Simulation summary

heavily In-doped Si3Ge (P-4m2) with 2.08% substitution on the Ge sublattice (2.5×10²⁰ cm⁻³), ordered alloy phase, periodic dopants in the neutral charge state, lattice vectors of the r2SCAN-relaxed undoped host / DFT-r2SCAN (remark: the same calculation in HSE06 missed its lab check) / change from spin-orbit coupling in the optical effective mass (undoped host with as many holes in rigid bands): 11 %
ZnO in the P63mc structure containing 8.8×10²⁰ germanium impurities per cubic centimeter on 2.08% of the zinc lattice positions, periodically repeated neutral dopants, lattice constants fixed at the undoped r2SCAN values / DFT-r2SCAN (remark: the same calculation in HSE06 missed its lab check) / change from spin-orbit coupling in the optical effective mass (undoped host with as many electrons in rigid bands): 0.0 %
4H-SiC (P63mc) with Ga on 2.08% of the Si sites (1.0×10²¹ cm⁻³), periodic array of neutral dopants, site beside 4 C (hexagonal), at the undoped r2SCAN lattice, site symmetry 3m / DFT-r2SCAN (remark: the same calculation in HSE06 missed its lab check; another form is close in energy, and other methods may prefer it) / change from spin-orbit coupling in the optical effective mass (undoped host with as many holes in rigid bands): 0.0 %
Zr-doped β-Ga2O3 (C2/m, 4.17% of Ga sites substituted, 1.6×10²¹ cm⁻³), periodic array of neutral dopants, site beside 6 O, at the undoped r2SCAN lattice, site symmetry m / DFT-r2SCAN (remark: the same calculation in HSE06 missed its lab check) / change from spin-orbit coupling in the optical effective mass (undoped host with as many electrons in rigid bands): 0.0 %